Calculations on CoNa2GeO4 (Pc, No. 7) with HSE06, on the structure from r2SCAN+U yield an optical dielectric constant of 2.81.
Calculations on IrNbGe (Pnma, No. 62) (compare: structure) with RPBE yield a bandgap computed using the RPBE functional of 0.00 eV.